LuAlO₃ (lutetium aluminum oxide) [Imma], (130) face, terminated by half a plane of LuO, with O beneath, from the bulk band edges by r2SCAN → VBM depth below vacuum 6.39 eV
CuCd₂InS₄ (copper cadmium indium sulfide) [I4̄2m], (001) face, terminated by half a plane of Cd, with 2 S beneath, from the bulk band edges by HSE06 → VBM depth below vacuum 5.38 eV
Sb3AsTe6 [P21/m], (10-1) surface, ending in Te over Sb, from the bulk band edges by HSE06 → VBM depth below vacuum 4.93 eV
half-Heusler TbNiSb [F-43m], (100) surface, ending in TbSb over Ni, from the bulk band edges by HSE06 (remark: 4f levels left out) → VBM depth below vacuum 3.49 eV
brookite TiO₂ [Pbca], (010) face, O-terminated, with Ti beneath, from the bulk band edges by r2SCAN → VBM depth below vacuum 8.13 eV; vs lab value: TiO2 (phase not stated): ionisation energy = 7.3 eV
LiTbO₂ (lithium terbium oxide) [Pnma], (100) face, O-terminated, with Tb beneath, from the bulk band edges by HSE06 (remark: 4f levels left out) → VBM depth below vacuum 7.51 eV
chalcopyrite CuInS2 [I-42d], (101) surface, ending in S over In, from the bulk band edges by r2SCAN → VBM depth below vacuum 5.30 eV; vs lab value: CuInS2 (I-42d): ionisation energy = 5.05 eV
Sr3Pt2O6 [C2/c], (111) surface, ending in Sr over Sr and 2 O, from the bulk band edges by HSE06 → VBM depth below vacuum 3.72 eV
Ba₂Bi₂O₂Se₃ [C2/m], (201̄) face, Se-terminated, with Bi beneath, from the bulk band edges by r2SCAN+rVV10 → VBM depth below vacuum 5.01 eV
LiMo₃O₄(PO₄)₃ [P1̄], (010) face, terminated by 2 O (out of 3 O), with O, O (out of 3 O) and 2 P beneath, from the bulk band edges by r2SCAN+U → VBM depth below vacuum 8.96 eV
Pr(HF)(BF₄)₂F [P2₁/m], (100) face, terminated by F (out of F₃B), with F, B (out of FB), 2 F, F (out of FB), F₂B (out of F₃B) and Pr beneath, from the bulk band edges by HSE06 (remark: 4f levels left out) → VBM depth below vacuum 12.49 eV
Tl2PtCl6 [Fm-3m], (111) surface, ending in TlCl3 over Pt, from the bulk band edges by r2SCAN+rVV10 → VBM depth below vacuum 7.06 eV
PtS (platinum sulfide) [P4₂/m], (001) face, terminated by half a plane of Pt, with 2 S beneath, from the bulk band edges by r2SCAN → VBM depth below vacuum 5.81 eV
Zn(BF4)2 [C2/c], (110) surface, ending in F over B, from the bulk band edges by HSE06 → VBM depth below vacuum 12.06 eV
La₄Al₂O₉ (lanthanum aluminum oxide) [P2₁/c], (201̄) face, AlO₂-terminated, with La₄O₅ beneath, from the bulk band edges by r2SCAN → VBM depth below vacuum 5.32 eV
hexagonal tungsten bronze-type AlF₃, (010) face, terminated by half a plane of Al, with F beneath, from the bulk band edges by HSE06 → VBM depth below vacuum 12.86 eV
ScIn(PO4)2 [I-4m2], (100) surface, ending in 2 O over ScInP2O4, from the bulk band edges by r2SCAN → VBM depth below vacuum 8.32 eV
La₃AgSiS₇ [P6₃], (101̄1) face, terminated by S (out of LaS), with half a plane of S, La and SiS beneath, from the bulk band edges by r2SCAN → VBM depth below vacuum 6.49 eV
KVP₂S₇ [C2], (021) face, S-terminated, with S and V beneath, from the bulk band edges by r2SCAN → VBM depth below vacuum 5.86 eV
Ba₂Sc₂(B₂O₅)(BO₃)₂ [C2/c], (001) face, terminated by half a plane of Sc₂O₂, with O beneath, from the bulk band edges by HSE06 → VBM depth below vacuum 6.15 eV
Aurivillius-phase BaBi₂Ta₂O₉ [I4/mmm], (001) face, BaO-terminated, with 2 O beneath, from the bulk band edges by r2SCAN → VBM depth below vacuum 3.26 eV
Eu₂GeB₂O₈ [Pbcn], (001) face, B-terminated, with half a plane of Ge, 2 O and O beneath, from the bulk band edges by r2SCAN → VBM depth below vacuum 6.95 eV
La₂NiO₄ (lanthanum nickel oxide) [P4₂/ncm], (112) face, O-terminated, with half a plane of O, 2 Ni, 2 O and LaO beneath, from the bulk band edges by r2SCAN+U → VBM depth below vacuum 4.45 eV
LaY₃O₆ (lanthanum yttrium oxide) [C2], (001) face, Y-terminated, with O beneath, from the bulk band edges by r2SCAN → VBM depth below vacuum 4.49 eV